| Formula | System | Functional | Remark | Core-level O 1s binding-energy shift (relative to the same atom without the defect) [eV] |
|---|---|---|---|---|
| amorphous Al₂O₃ film on amorphous SiO₂ | O atom (bonded to 2 Si at 1.77 to 1.79 Å and 1 Al at 1.91 Å; 4.6 Å from the defect's centre; 0.4 Å into the amorphous Al2O3 from the interface) at an O vacancy (charge +2; 0.6 Å into the amorphous Al2O3 from the interface) in a stack | r²SCAN ΔSCF on HSE06 geometries | atoms' shifts narrowly missed their lab check; one small model of the interface | 3.04 |